First-principles data

Formula & Space group & Functional & Result \\
\hline
AcMo(PO4)2 & No. 147 & r²SCAN+U shifted to the HSE06 gap & refractive index at 589 nm (E ⊥ c) 1.83; refractive index along the c axis at 589 nm 1.86 \\
C10H6OS2 & No. 19 & r²SCAN+rVV10 shifted to the HSE06 gap & refractive index along the a axis at 589 nm 1.96; refractive index along the b axis at 589 nm 2.24; refractive index along the c axis at 589 nm 2.22 \\
BaVAsO6 & No. 149 & r²SCAN shifted to the HSE06 gap & refractive index at 589 nm (E ⊥ c) 2.22; refractive index along the c axis at 589 nm 2.08 \\
Cs5CuPoO2 & No. 123 & r²SCAN+rVV10 shifted to the HSE06 gap & refractive index at 589 nm (E ⊥ c) 1.99; refractive index along the c axis at 589 nm 2.06 \\
Ga2Si2O7 & No. 12 & r²SCAN shifted to the HSE06 gap & n (λ = 589 nm, E nearly ⊥ ab) 1.73; refractive index along the b axis at 589 nm 1.74; n(589 nm) at 4° from the a axis 1.78 \\
Ba2ZnO3 & No. 15 & r²SCAN shifted to the HSE06 gap & principal refractive index at 589 nm (axis inclined 6° to c) 1.95; n (λ = 589 nm, E nearly ⊥ bc) 1.97; refractive index along the b axis at 589 nm 1.97 \\
C5H9N2O8Sm & No. 20 & r²SCAN+rVV10 shifted to the HSE06 gap & refractive index along the a axis at 589 nm 1.60; refractive index along the b axis at 589 nm 1.62; refractive index along the c axis at 589 nm 1.56 \\
Fe9O10 & No. 2 & r²SCAN+U shifted to the HSE06 gap & n(589 nm) at 29° from the a axis 1.96; refractive index for 589 nm light polarised at an angle of 34° to the b-axis 2.31; principal refractive index at 589 nm (axis inclined 48° to c) 2.59 \\
TlTeS3 & No. 12 & r²SCAN+rVV10 shifted to the HSE06 gap & principal refractive index at 589 nm (axis inclined 17° to c) 3.67; n(589 nm) at 11° from the a axis 4.59; refractive index along the b axis at 589 nm 5.12 \\
Tl3Y2BiS6 & C2/m & r²SCAN+rVV10 shifted to the HSE06 gap & refractive index along the b axis at 589 nm 3.17; n(589 nm) at 31° from the a axis 3.20; principal refractive index at 589 nm (axis inclined 14° to c) 3.25 \\
Cs2Pd3(P2O7)2 & No. 36 & r²SCAN shifted to the HSE06 gap & refractive index along the a axis at 589 nm 1.78; refractive index along the b axis at 589 nm 1.72; refractive index along the c axis at 589 nm 1.73 \\
Tl2PbVCl6 & No. 2 & r²SCAN+U+rVV10 shifted to the HSE06 gap & n(589 nm) at 35° from the a axis 2.06; principal refractive index at 589 nm (axis inclined 56° to c) 2.08; refractive index for 589 nm light polarised at an angle of 53° to the b-axis 2.10 \\
C16H18CuN4O12 & P-1 & r²SCAN+rVV10 shifted to the HSE06 gap & refractive index for 589 nm light polarised at an angle of 16° to the b-axis 1.50; n(589 nm) at 50° from the a axis 1.79; principal refractive index at 589 nm (axis inclined 34° to c) 1.89 \\
Cu2ZnF6 & No. 58 & r²SCAN shifted to the HSE06 gap & refractive index along the a axis at 589 nm 1.53; refractive index along the b axis at 589 nm 1.56; refractive index along the c axis at 589 nm 1.58 \\
PaOBr & No. 166 & r²SCAN+rVV10 shifted to the HSE06 gap & refractive index at 589 nm (E ⊥ c) 3.26; refractive index along the c axis at 589 nm 1.78 \\
CrO(SeO4) & P-1 & r²SCAN shifted to the HSE06 gap & refractive index along the c axis at 589 nm 0.30; principal refractive index at 589 nm approximately along b* 2.15; n(589 nm) at 20° from the a axis 2.16 \\
CH6F6N3P & No. 166 & r²SCAN+rVV10 shifted to the HSE06 gap & refractive index at 589 nm (E ⊥ c) 1.53; refractive index along the c axis at 589 nm 1.40 \\
Li2AgP2O7 & No. 15 & r²SCAN shifted to the HSE06 gap & refractive index along the b axis at 589 nm 1.76; n (λ = 589 nm, E nearly ⊥ bc) 1.79; principal refractive index at 589 nm (axis inclined 7° to c) 1.89 \\
CaHgF6 & No. 148 & r²SCAN shifted to the HSE06 gap & refractive index at 589 nm (E ⊥ c) 1.89; refractive index along the c axis at 589 nm 1.96 \\
KTlCaCl4 & I4mm & r²SCAN+rVV10 shifted to the HSE06 gap & refractive index at 589 nm (E ⊥ c) 1.74; refractive index along the c axis at 589 nm 1.78 \\
(H3O)Cl & R3m & r²SCAN+rVV10 shifted to the HSE06 gap & refractive index at 589 nm (E ⊥ c) 1.66; refractive index along the c axis at 589 nm 1.55 \\
Sc6RhO12 & R-3 & r²SCAN shifted to the HSE06 gap & refractive index at 589 nm (E ⊥ c) 2.55; refractive index along the c axis at 589 nm 2.19 \\
K2NaBiBr6 & P21/c & r²SCAN+rVV10 shifted to the HSE06 gap & n(589 nm) at 13° from the a axis 2.01; principal refractive index at 589 nm (axis inclined 21° to c) 2.01; refractive index along the b axis at 589 nm 2.02 \\
C6H6CrN4S2 & P212121 & r²SCAN+rVV10 shifted to the HSE06 gap & refractive index along the a axis at 589 nm 2.00; refractive index along the b axis at 589 nm 1.98; refractive index along the c axis at 589 nm 1.70 \\